First-principles data

NbWCN in Cm, neutral oxygen at an interstitial site (O$_{i}$), 24-atom cell by r2SCAN meta-GGA => density of states within about 0.4 eV of the Fermi level 0.193 states/eV per atom
Sr$_{4}$PtPd$_{5}$P$_{6}$ in Immm by DFT (PBEsol) => density of states within about 0.4 eV of the Fermi level 0.366 states/eV per atom
ScIrRuAs2 in F222 by rSCAN => density of states within about 0.4 eV of the Fermi level 0.440 states/eV per atom
Na$_{16}$Ba$_{6}$N in Im$\bar{3}$m, neutral hydrogen at an interstitial site (H$_{i}$), 46-atom cell by r2SCAN meta-GGA => density of states within about 0.4 eV of the Fermi level 0.696 states/eV per atom
V$_{16}$SiC$_{4}$ in C2/m by HSE06 hybrid DFT => density of states within about 0.4 eV of the Fermi level 0.482 states/eV per atom
Sc$_{4}$BiAs$_{2}$ in P2$_{1}$/m, tin-on-bismuth substitution (Sn$_{Bi}$), 1 in 4 by optB88-vdW => density of states within about 0.4 eV of the Fermi level 0.667 states/eV per atom
zirconium monosulfide in P4/nmm, bismuth-on-zirconium substitution (Bi$_{Zr}$), 1 in 16 by r2SCAN meta-GGA => density of states within about 0.4 eV of the Fermi level 0.550 states/eV per atom
Ta3V4Sn in P4/mmm, neutral Sn vacancy, 32-atom cell by vdW-DF3-opt2 => density of states within about 0.4 eV of the Fermi level 1.276 states/eV per atom
Hf$_{2}$VCN$_{2}$ in P3m1 by r²SCAN+SOC => density of states within about 0.4 eV of the Fermi level 0.384 states/eV per atom
MgNiP in P63/mmc by rev-vdW-DF2 => density of states within about 0.4 eV of the Fermi level 0.463 states/eV per atom
Ag$_{2}$Cu$_{5}$Al$_{5}$ in P3m1 by r2SCAN meta-GGA => density of states within about 0.4 eV of the Fermi level 0.308 states/eV per atom
Co3RuCu2Al6 in I4mm by mBEEF (remark: doubtful: the average over energy may be far from the value at the Fermi level itself, and can even change the other way) => density of states within about 0.4 eV of the Fermi level 0.332 states/eV per atom
HfTi$_{3}$VN$_{5}$ in Cm by HSEsol => density of states within about 0.4 eV of the Fermi level 0.268 states/eV per atom
Ca2Ir2GeSi in P4mm by r²SCAN+SOC => density of states within about 0.4 eV of the Fermi level 0.457 states/eV per atom
TaMoS3Se in R3m by r²SCAN+D3(BJ) (remark: doubtful: the cells may differ in a second way, such as a distortion that only some of them made, so their differences needn't come from the stated change) => density of states within about 0.4 eV of the Fermi level 0.359 states/eV per atom
Nb$_{3}$Ag$_{2}$ in Fmmm by DFT-LDA => density of states within about 0.4 eV of the Fermi level 0.668 states/eV per atom
Fe2Co2PtNi3 in Pmm2, neutral Pt vacancy, 32-atom cell by optPBE-vdW => density of states within about 0.4 eV of the Fermi level 0.918 states/eV per atom, spin polarisation near the Fermi level -51.37 %, net spin moment of the cell 43.87 μB, largest spin moment on one atom 2.901 μB
ordered Sn$_{0.6}$Ge$_{0.4}$ in Cm, antimony-on-germanium substitution (Sb$_{Ge}$) (next to 3 Ge and 1 Sn), 1 in 12 by r²SCAN+SOC => density of states within about 0.4 eV of the Fermi level 0.129 states/eV per atom
Pt$_{7}$In in Fm$\bar{3}$m, lead-on-indium substitution (Pb$_{In}$), 1 in 4 by r2SCAN meta-GGA => density of states within about 0.4 eV of the Fermi level 0.981 states/eV per atom
Zr2Cu2Si2AsP in P4mm, Pt substituting for Cu, 1 in 8 by optB88-vdW => density of states within about 0.4 eV of the Fermi level 0.184 states/eV per atom
SrRh2Zn2 in Fmmm, Cd substituting for Zn (5-fold site), 1 in 12 by DFT (PBEsol) => density of states within about 0.4 eV of the Fermi level 0.644 states/eV per atom
Pt$_{2}$CuAl$_{3}$ in P$\bar{4}$m2, gallium-on-aluminum substitution (Ga$_{Al}$) (next to 4 Pt), 1 in 12 by optPBE-vdW => density of states within about 0.4 eV of the Fermi level 0.384 states/eV per atom
Ca$_{2}$RuNiGe$_{2}$ in P$\bar{4}$m2, neutral antisite germanium on the calcium sublattice (Ge$_{Ca}$), 24-atom cell by BLYP => density of states within about 0.4 eV of the Fermi level 0.605 states/eV per atom
Ag$_{2}$GaGeTe$_{4}$ in I$\bar{4}$, neutral antisite germanium on the silver sublattice (Ge$_{Ag}$) (site 1 of 2), 32-atom cell by HSE06 hybrid DFT => density of states within about 0.4 eV of the Fermi level 0.298 states/eV per atom